First-principles data

| compound | symmetry | lab value | theory | remark | formation energy from the elements [eV atom⁻¹] |
|---|---|---|---|---|---|
| Ni$_4$GeSi$_3$ | R3 | - | PET-OMat-S (machine-learned potential) | - | -0.32 |
| SnSi2O6 | C222 | - | PBEsol | - | -2.31 |
| 2H-SiGe | - | - | MS2 | doubtful: it includes the strain energy of another functional's geometry | 0.06 |
| AlZrN2 | R-3m | - | PET-MAD-S 1.6 (machine-learned potential) | - | -1.50 |
| TaSbO$_5$ | Pmma | - | MACE-MPA-0 (machine-learned potential) | - | -2.21 |
| CdSiAs$_2$ | R3m | CdSiAs2 (I-42d): formation enthalpy -74.5 kJ/mol, or -0.193 eV/atom | PBE | doubtful: it includes the strain energy of another functional's geometry | 0.06 |
| LiBiTeO$_6$ | Imma | - | r2SCAN+D3(BJ)-ATM | - | -1.11 |
| CdHf$_5$ | P-62m | - | LDA | doubtful: it includes the strain energy of another functional's geometry | 0.04 |